Computed values

crystal, space group, case, theory, remark, result
Hf2ZrTiO8, C2/m, -, GAM, -, harmonic mean of the directional hole effective masses 2.360 m0
YTaN2O, P4mm, pressurized to 5 GPa, DFT-PBEsol, -, harmonic mean of the directional hole effective masses 0.399 m0
MgZnMo2O8, P2, +2.25% shear strain between [010] and [001], AM05, doubtful: the differences between the cells may be largely numerical noise or rounding, harmonic mean of the directional hole effective masses 2.269 m0
Li2HPSe4, P1, -, MS-PBEl, -, harmonic mean of the directional hole effective masses 1.315 m0
C4H6N6S3, C2/c, -, rVV10, -, harmonic mean of the directional hole effective masses 1.935 m0; polycrystalline shear modulus in the Voigt-Reuss-Hill approximation 7.95 GPa; VRH-averaged elastic modulus E 20.62 GPa; Voigt-Reuss-Hill Poisson ratio ν_VRH 0.297
Cu2CdGeSeS3, P1, -, DFT (LDA), -, harmonic mean of the directional hole effective masses 0.226 m0
C7H5Cl2NO2, P-1, on the lattice of C7H5Br2NO2, DFT (r2SCAN), -, harmonic mean of the directional hole effective masses 3.505 m0
lanthanum orthoantimonate, I41/a, -, DFT-PBEsol, -, harmonic mean of the directional hole effective masses 3.707 m0
MgHgS2, Cm, -, mTASK, -, harmonic mean of the directional hole effective masses 0.630 m0
BaSrCa2Bi2O, I4mm, -, DFT (r2SCAN), -, harmonic mean of the directional hole effective masses 0.233 m0
In4SiO8, C2/m, -, mBJ, doubtful, harmonic mean of the directional hole effective masses 6.668 m0
MgGaScSe2STe, P1, -, DFT-PBEsol, -, harmonic mean of the directional hole effective masses 1.088 m0